crystal; symmetry; theory; result
RbTbTe2; R-3m; r2SCAN+rVV10; "electrons per atom (filled shells, Rb 4p) 6.0; band centre from the valence band top (filled shells, Rb 4p) -11.19 eV; electrons per atom (filled shells, Tb 5d) 1.8; electrons per atom (filled shells, Te 5s) 1.7; band centre from the valence band top (filled shells, Te 5s) -10.06 eV; electrons per atom (filled shells, Te 5p) 4.8"
LaPuBr5; P2_1/m; r2SCAN+rVV10 shifted to the HSE06 gap; "computed onset above band gap 0.02 eV; onset of direct absorption at 10 per μm 0.76 eV; direct absorption at 589 nm 5.0 per μm; efficiency of an ideal solar cell 0.5 μm thick by direct absorption 20.7 %"
Tl6SBr4; P4/mnc; r2SCAN+rVV10 shifted to the HSE06 gap; "refractive index at 589 nm (across c) 2.74; refractive index at 589 nm (along c) 3.05"
BaCuBi3; Pmn21; r2SCAN+rVV10; "states at the Fermi level per eV per atom of its element (Ba 5d) 0.31; states at the Fermi level per eV per atom of its element (Cu 3d) 0.13; states at the Fermi level per eV per atom of its element (Bi 6s) 0.040; states at the Fermi level per eV per atom of its element (Bi 6p) 0.58"
Ba2MgPd4Ga3; P-4m2; r2SCAN; "electrons per atom (filled shells, Ga 4p) 2.3; band centre from the Fermi level (filled shells, Ga 4p) -2.52 eV"
SrLa5Ag6; Cmmm; r2SCAN; "nearest neighbours (La–Ag) 3.25 Å; nearest neighbours (Sr–Ag) 3.36 Å"
C10H5F3N4S; P-1; r2SCAN+rVV10; "field gradient Vzz (S) 19.5 ×10²¹ V/m²; field gradient's asymmetry (S) 1; quadrupole coupling size (S) 32.7 MHz; highest NQR line (S) 18.9 MHz"
Y4Rh3; I-43d; r2SCAN; "elastic constant (C11) 141 GPa; elastic constant (C12) 59.6 GPa; elastic constant (C44) 15.7 GPa"
Sr2Au6AlSi; R-3m; r2SCAN; "interband ε2 (0.5 eV) 59; interband ε2 (0.75 eV) 43; interband ε2 (1 eV) 32; interband ε2 (1.25 eV) 27; interband ε2 (1.5 eV) 22; interband ε2 (2 eV) 13"
VP4O12; Pbcn; r2SCAN+U; site moments (V) 0.81 μB
Cs3Sm2HoTe6; C2/m; r2SCAN+rVV10; "electron density of states mass 1.2 m_e; effective density of conduction states at 300 K 3.3e+19 per cm³; distance to the next conduction band 0.28 eV; hole mass 0.53 m_e; hole density of states mass 1.1 m_e; effective density of valence states at 300 K 2.8e+19 per cm³"
Rb2MnBr3Cl; Ama2; r2SCAN+U+rVV10; "hole mass (along c) 6.2 m_e; hole mass (along a) 8.0 m_e; hole mass (along b) 8.1 m_e"